[hybrid DFT (HSE06)] O_i in amorphous InGaZnO4 with a low mass density of 5.24 g/cm³, at a site where it rests at charge 0 as a peroxide ion, with O bonded to Ga at 1.99 Å, In at 2.21 Å, and O bonded to Zn at 2.07 Å, In at 2.25 Å, Zn at 2.29 Å (remark: a learned potential made the glass; not checked against measurements, and a related check on crystals missed; a single hole may be bound too weakly; one site in one model; includes a lasting rearrangement of the glass; a lower form of another sort isn't counted): transition level below conduction band (-1/-2) = 1.92 eV, transition level above valence band (-1/-2) = 0.57 eV
[r2SCAN on r2SCAN+rVV10 geometries] hydroxylated monoclinic HfO2(-111), with 2.3 terminal OH and 2.3 bridging OH per nm², C atom (bonded to H and 3 F) of intact adsorbed CHF3, coverage 0.76 per nm²: Bader charge of C (ground state) = 1.77 e